DFT results

- wurtzite AlN (P63mc, hexagonal), defect pair of a vacancy on the N sublattice and H in an interstitial position, charge -2, atom: N with 4 Al at 1.83 to 1.95 Å, 2.3 Å from the defect: HSE06 ΔSCF on r2SCAN geometries (remark: such values missed their lab check) core-level N 1s binding-energy shift (relative to the perfect crystal) -1.57 eV
- SiO2 over Si3N4 (model #2), N atom (bonded to 1 N at 1.55 Å and 3 Si at 1.80 to 1.91 Å; 1.5 Å from the defect's centre; 6.3 Å into the amorphous Si3N4 from the interface) at an N dangling bond (backed by two Si) (charge +1; 5.3 Å into the amorphous Si3N4 from the interface) in a stack: HSE06 ΔSCF (remark: atoms' shifts narrowly missed their lab check; one small model of the interface) core-level N 1s binding-energy shift (relative to the mean line inside the amorphous Si3N4 without the defect) 3.07 eV
- hydroxylated anatase TiO2(001), with 4.7 terminal OH per nm², N atom (in C4H13N2OTi; bonded to 2 C and Ti; one of 2 alike) of the adsorbed product of the step O-Ti(NMe2)3* + H2O → O-Ti(NMe2)2(OH)* + HNMe2 (earlier: Ti(NMe2)4 binds at O-H and loses NMe2 as HNMe2), coverage 0.78 per nm²: HSE06 ΔSCF on r2SCAN+rVV10 geometries (remark: not checked against measurements; the real surface's full reconstruction is left out; the product may have lower forms) core-level N 1s binding-energy shift (relative to N bonded to 2 C and Ti in gaseous Ti(NMe2)4) 0.02 eV
- hydroxylated (0001) surface of α-Al2O3 with a bridging OH density of 15.3 nm⁻², N atom (bonded to H, and to O of the surface; accepting 2 H bonds from O) of intact adsorbed NH, surface coverage 0.73 nm⁻²: r2SCAN ΔSCF on r2SCAN+rVV10 geometries (remark: not checked against measurements; at best metastable, as a reacted form is lower; less sure, as electrons probably drifted into a level that the hole pulls down) core-level N 1s binding-energy shift (relative to N bonded to 3 H in gaseous NH3) -3.32 eV, final-state (screening) part of the N 1s shift (relative to N bonded to 3 H in gaseous NH3) -2.48 eV
- wurtzite GaN, substitutional Ge on the Ga site, charge +1, atom: N with 1 Ge at 1.88 Å and 3 Ga at 1.99 to 2.00 Å, 1.9 Å from the defect: HSE06 ΔSCF on r2SCAN geometries (remark: such values missed their lab check) core-level N 1s binding-energy shift (relative to the perfect crystal) 0.96 eV
- (0001)-oriented β-Si3N4 with surface concentrations of 6.0 × 10¹⁴ NH2/cm² and 6.0 × 10¹⁴ NH/cm², N atom (in C12H30HfN3; bonded to 2 C and Hf; accepting an H bond from N; one of 3 alike) of the adsorbed product of the step N-H* + Hf(NEt2)4 → N-Hf(NEt2)3* + HNEt2, surface coverage 0.67 nm⁻²: HSE06 ΔSCF on r2SCAN+rVV10 geometries (remark: not checked against measurements; the product may have lower forms) core-level N 1s binding-energy shift (relative to N bonded to 2 C and Hf in gaseous Hf(NEt2)4) -1.27 eV
- bare Si(100), with buckled dimers (p(2×2)), N atom (bonded to 2 H and N) of intact adsorbed N2H4, coverage 0.85 per nm²: HSE06 ΔSCF on r2SCAN+rVV10 geometries (remark: not checked against measurements; at best metastable, as a reacted form is lower; less sure, as electrons probably drifted into a level that the hole pulls down) core-level N 1s binding-energy shift (relative to N bonded to 2 H and N in gaseous N2H4) -0.50 eV
- low-cristobalite SiO2 (101) facet terminated by single silanols at 4.9/nm², N atom (in C4H12N2Sn; bonded to 2 C and Sn; accepting an H bond from O) of the adsorbed product of the step O-Sn(NMe2)3* + H → O-Sn(NMe2)2* + HNMe2 (earlier: Sn(NMe2)4 binds at O-H and loses NMe2 as HNMe2), surface coverage 0.61 nm⁻²: PBEsol ΔSCF on r2SCAN+rVV10 geometries (remark: not checked against measurements; the product may have lower forms) core-level N 1s binding-energy shift (relative to N bonded to 2 C and Sn in gaseous Sn(NMe2)4) 0.46 eV
- h-BN (P63/mmc), Al on B's site, at the measured lattice, charge 0, atom: N with 2 B at 1.41 Å and 1 Al at 1.75 Å, 1.7 Å from the defect: PBEsol ΔSCF on r2SCAN geometries (remark: such values missed their lab check) core-level N 1s binding-energy shift (relative to the perfect crystal) -1.23 eV
- bare Mo(110) slab, N atom (bonded to 3 Si, and to Mo of the surface) of intact adsorbed trisilylamine, surface coverage 0.89 nm⁻²: PBEsol ΔSCF on r2SCAN+rVV10 geometries (remark: not checked against measurements; partly dissociated, with a bond stretched by over 18%; at best metastable, as a reacted form is lower) core-level N 1s binding-energy shift (relative to N bonded to 3 Si in gaseous SiH3(NSi2H6), after adding the adsorbate-free surface's work function) -1.69 eV
- rutile GeO2, defect pair of substitutional F on the O site and substitutional N on the O site, charge 0, atom: N with 3 Ge at 1.81 to 1.85 Å, part of the defect: PBEsol ΔSCF on r2SCAN geometries (remark: such values missed their lab check) core-level N 1s binding-energy shift (relative to N on O's site at charge -1) 0.75 eV
- Si3N4 on the polar faces of Al0.25Ga0.75N, N atom (bonded to 1 Al at 1.81 Å and 2 Ga at 1.85 Å; 3.7 Å from the defect's centre; 1.0 Å into the Al0.25Ga0.75N from the interface at the N face (000-1) of Al0.25Ga0.75N) at an N vacancy (charge -1; 2.3 Å into the amorphous Si3N4 from the interface at the N face (000-1) of Al0.25Ga0.75N) in a stack: r2SCAN ΔSCF on HSE06 geometries (remark: atoms' shifts narrowly missed their lab check; one small model of the interface; includes a wider rearrangement of the stack; a bond of the stack has broken) core-level N 1s binding-energy shift (relative to the mean line inside the Al0.25Ga0.75N without the defect) -1.79 eV
- bare Cu(111) slab, N atom (bonded to H, and to 3 Cu of the surface) of intact adsorbed NH, surface coverage 1.14 nm⁻²: PBEsol ΔSCF on r2SCAN+rVV10 geometries (remark: not checked against measurements) core-level N 1s binding-energy shift (relative to N bonded to 3 H in gaseous NH3, after adding the adsorbate-free surface's work function) -3.96 eV
- hydroxylated monoclinic HfO2(-111), with 2.3 terminal OH and 2.3 bridging OH per nm², N atom (bonded to 3 F, and to Hf of the surface) of intact adsorbed NF3, coverage 0.76 per nm²: PBEsol ΔSCF on r2SCAN+rVV10 geometries (remark: not checked against measurements; at best metastable, as a reacted form is lower; less sure, as electrons probably drifted into a level that the hole pulls down) core-level N 1s binding-energy shift (relative to N bonded to 3 F in gaseous NF3) -1.89 eV
- pristine TiN (100) facet, N atom (bonded to 2 C and Si, and to Ti of the surface) of intact adsorbed SiMe3(NMe2), surface coverage 0.86 nm⁻²: r2SCAN ΔSCF on r2SCAN+rVV10 geometries (remark: not checked against measurements; the hole is probably overscreened in this small cell) core-level N 1s binding-energy shift (relative to N bonded to 2 C and Si in gaseous SiMe3(NMe2), after adding the adsorbate-free surface's work function) -0.41 eV, final-state (screening) part of the N 1s shift (relative to N bonded to 2 C and Si in gaseous SiMe3(NMe2), after adding the adsorbate-free surface's work function) -1.97 eV
- pristine C54 TiSi2(001), N atom (in C8H21N2Si; bonded to H, C and Si, and to Ti of the surface; one of 2 alike) of reacted SiH2(NHtBu)2 (split into C8H21N2Si (on Si and Ti) and H (on Si)), surface coverage 0.64 nm⁻²: PBEsol ΔSCF on r2SCAN+rVV10 geometries (remark: not checked against measurements; the thin slab distorts; the surface is metastable, as it has a lower form; other products may be lower) core-level N 1s binding-energy shift (relative to N bonded to H, C and Si in gaseous SiH2(NHtBu)2, after adding the adsorbate-free surface's work function) -0.67 eV
- Ir(111)-(2×2)-O (θ = 1/4, fcc sites), N atom (in C6H19N3Si; bonded to H, 2 C and Si) of reacted SiH(NMe2)3 (rearranged), surface coverage 0.98 nm⁻²: r2SCAN ΔSCF on r2SCAN+rVV10 geometries (remark: not checked against measurements; other products may be lower; the hole is probably overscreened in this small cell) core-level N 1s binding-energy shift (relative to N bonded to 2 C and Si in gaseous SiH(NMe2)3, after adding the adsorbate-free surface's work function) 2.76 eV, final-state (screening) part of the N 1s shift (relative to N bonded to 2 C and Si in gaseous SiH(NMe2)3, after adding the adsorbate-free surface's work function) -2.14 eV
- bare Ru(0001) slab, N atom (bonded to H and 2 Si) of intact adsorbed SiMe3(NHSiMe3), surface coverage 0.99 nm⁻²: r2SCAN ΔSCF on r2SCAN+rVV10 geometries (remark: not checked against measurements; at best metastable, as a reacted form is lower) core-level N 1s binding-energy shift (relative to N bonded to H and 2 Si in gaseous SiMe3(NHSiMe3), after adding the adsorbate-free surface's work function) -0.63 eV, initial-state part of the N 1s shift (relative to N bonded to H and 2 Si in gaseous SiMe3(NHSiMe3), after adding the adsorbate-free surface's work function) 1.33 eV, final-state (screening) part of the N 1s shift (relative to N bonded to H and 2 Si in gaseous SiMe3(NHSiMe3), after adding the adsorbate-free surface's work function) -1.96 eV
- SiO2/4H-SiC(11-20) structure after nitridation, N atom (bonded to 1 H at 1.01 Å and 2 Si at 1.73 to 1.75 Å; bonded to the added H; 0.7 Å into the 4H-SiC from the interface) at a Si vacancy with added 4 H (charge 0; 1.9 Å into the 4H-SiC from the interface) in a stack: r2SCAN ΔSCF on HSE06 geometries (remark: atoms' shifts narrowly missed their lab check; one small model of the interface) core-level N 1s binding-energy shift (relative to the same atom without the defect) 0.53 eV
- TiN(001)/m-HfO2(010)/TiN(001) stack with 3.7 extra O atoms per nm², N atom (bonded to 5 Ti at 2.08 to 2.19 Å; 2.9 Å from the defect's centre; in the electrode's outer plane) at F on N's site (in the electrode's outer plane) in a stack: LAK ΔSCF on r2SCAN geometries (remark: atoms' shifts narrowly missed their lab check; one small model of the interface) core-level N 1s binding-energy shift (relative to the same atom without the defect) -0.17 eV
- orthorhombic Hf0.5Zr0.5O2 thin film between (111)-oriented TiN electrodes, N atom (bonded to 3 Ti at 2.10 to 2.15 Å and 2 Zr at 2.15 to 2.19 Å; 3.6 Å from the defect's centre; 1.3 Å outside the electrode's outer plane that the polarization points towards) at Al on Ti's site (in the electrode's outer plane that the polarization points towards) in a stack: r2SCAN ΔSCF (remark: atoms' shifts narrowly missed their lab check; one small model of the interface; includes a wider rearrangement of the stack; atoms move off their sites; the stack's own moments are left out) core-level N 1s binding-energy shift (relative to the same atom without the defect) -0.35 eV
- pristine RuAl (110) facet, N atom (bonded to H and 2 C, and to Ru of the surface) of intact adsorbed HNMe2, surface coverage 1.00 nm⁻²: RPBE ΔSCF on r2SCAN+rVV10 geometries (remark: not checked against measurements) core-level N 1s binding-energy shift (relative to N bonded to H and 2 C in gaseous HNMe2, after adding the adsorbate-free surface's work function) -0.17 eV